DFT (r2SCAN) gives the (001) surface plane of SmNiBN (#129) (ISPIN = 1) a work function of 2.22 eV.
DFT (r2SCAN) predicts that the (110) surface of Ni2Cu2H3 (Cmmm) (no spin) has a work function of 5.00 eV.
DFT (r2SCAN) predicts that the (101) surface of LaPt (Cmcm) has a work function of 2.90 eV.
r2SCAN+rVV10 predicts that the (041) surface plane of YCrB4 (#55) has a work function of 4.14 eV.
DFT (PBEsol) predicts that the (11-20) surface of Cu37Ga9Si6 (R3m) has a work function of 4.75 eV.
DFT (r2SCAN) predicts that the (201) surface plane of CaCuNiO4 (#62) has a work function of 6.07 eV.
DFT (r2SCAN) gives the (01-18) surface plane of MnNi4Ga3 (#166) a work function of 4.75 eV.
DFT (r2SCAN) gives the (170) surface plane of Sc2NbB5 (#63) a work function of 3.80 eV.